* clean W(110) surface, reaction Hf(NO3)4 → HfN4O12* (with its ring open) at a full inhibitor layer of acetic acid (bound by AcOH → C2H3O2* + ½ H2; 7.4 per nm²), less one molecule per cell,, 1.48 nm² surface unit cell, gas-phase pressure of 10 Pa: transition-state theory on r²SCAN+rVV10 (remark: not checked against measurements; a higher saddle may lie on the way; an unconfirmed saddle; the adsorbed precursor is ionized, so this holds only at about one per cell; the inhibitors move aside, over an unknown barrier; with estimated vibrations) log10 of the site-normalized net reaction rate in s⁻¹ at 150 °C, with competing channels neglected 4.1, log10 of the site-normalized net reaction rate in s⁻¹ at 250 °C, with competing channels neglected 4.0, log10 of the site-normalized net reaction rate in s⁻¹ at 350 °C, with competing channels neglected 4.0
* AlN(10-10) with each surface Al terminated by one F and each surface N by one H, etch step *AlF + *NH + HF(g) → *AlF-F + *NH-H (HF splitting its H-F bond over AlF and NH), supercell cross-section 0.93 nm²: HSE06-D3(BJ)//r²SCAN+rVV10 (remark: not checked against measurements) binding energy of the reactant to the surface (negative if bound) -0.48 eV, reaction energy from separated reactants to product 1.01 eV
* elementary step Al(C<sub>2</sub>H<sub>5</sub>)<sub>2</sub>I* + * → Al(C<sub>2</sub>H<sub>5</sub>)I* + C<sub>2</sub>H<sub>5</sub>* on Al-terminated Al<sub>3</sub>Ta(110): harmonic transition-state theory on RPBE//rev-vdW-DF2 (remark: no saddle was found on the path) log10 k<sub>fwd</sub> (s⁻¹) at 200 °C 12.3, log10 k<sub>fwd</sub> (s⁻¹) at 300 °C 12.5, log10 k<sub>fwd</sub> (s⁻¹) at 400 °C 12.7, log10 of the reverse rate constant in s⁻¹ at 300 °C, per site at unit coverages 11.5, log10 of the reaction probability per gas-surface collision at 300 °C -1.3
* fluorinated β-Ga<sub>2</sub>O<sub>3</sub>(010), θ(F) = 11.6 nm⁻², reaction Ga(NH3)* + NH3(g) → Ga(NH3)2* at a top Ga atom (originally bonded to 3 F and 2 O), 1.37 nm^2 surface supercell: RPBE//r²SCAN+rVV10 (remark: not checked against measurements; a state may be metastable; the surface is metastable, as it has a lower form) reaction energy for uptake of the ligand 0.34 eV
* cyclo[CH<sub>2</sub>CH<sub>2</sub>CH<sub>2</sub>CH<sub>2</sub>CH<sub>2</sub>CH<sub>2</sub>]* → cyclo[CH<sub>2</sub>CH<sub>2</sub>CH<sub>2</sub>CH<sub>2</sub>CH<sub>2</sub>CH]* + H* on Ru/Si-terminated CsCl-type RuSi(110): rev-vdW-DF2 (remark: this method missed its lab check) energy barrier for the surface reaction from the adsorbed initial state 1.05 eV, E<sub>a</sub>,app (from the gas-phase reactant) 0.49 eV
* SiH<sub>2</sub>CH<sub>3</sub>(ads) → SiHCH<sub>3</sub>(ads) + H(ads) on Si-terminated NbSi<sub>2</sub>(10-12): RPBE//rev-vdW-DF2 (remark: further bonds break past the saddle) energy barrier for the surface reaction from the adsorbed initial state 0.06 eV
* gaseous GeMeI2, name: diiodo(methyl)germanium: ωB97X-D3(BJ) vibrational zero-point energy 1.040 eV, lowest harmonic vibrational frequency 68 cm-1, maximum harmonic vibrational wavenumber 3182 cm-1
* monoclinic hafnium oxide (P2<sub>1</sub>/c, monoclinic), N<sub>i</sub> center: r²SCAN with HSE06 band edges (remark: a lower state may be missing; a charge may not be stable; such peaks were too low in GaN) peak emission energy E<sub>em</sub> for electron capture at charge 0 (if radiative) 1.61 eV
* freestanding (100)-oriented HfO<sub>2</sub> thin film 6 cation layers thick, cut from the ferroelectric orthorhombic Pca2_1 phase, polar axis [001], bare (1×2) slab, 2 Gd on Hf sites and 1 oxygen vacancy per 51 Å², dopants in the 2nd cation layer: r²SCAN on r²SCAN+rVV10 geometries (remark: the same calculation in r2SCAN+rVV10 missed its lab check; the doped film is only metastable with the dopants in the middle) segregation energy E<sub>seg</sub> relative to the centre of the film (negative if favourable) -0.189 eV per Gd
* NiSi2 (Fm-3m), (331) surface, outer planes as cut: Si/Ni/Si/Si at depths of 0.0/0.3/0.6/1.2 Å: RPBE//rev-vdW-DF2 (remark: not checked against measurements) surface energy γ 0.97 J m⁻²
* gaseous Ta(OMe)5, name: pentamethoxotantalum: binary-encounter-Bethe (BEB) theory on Hartree-Fock orbitals with an ωB97M-V threshold (remark: not checked against measurements; Hartree-Fock's electronic state may differ from DFT's) maximum total electron ionization cross section σ<sub>max</sub> 25.3 Å², electron impact energy at maximum σ<sub>ion</sub> 86 eV
* Ga⁺ + OH + 2e⁻ product channel in the electron ionization of gas-phase Ga(OH): CCSD(T)//ωB97X-D3(BJ) (remark: not checked against measurements) thermodynamic threshold energy at 0 K 10.68 eV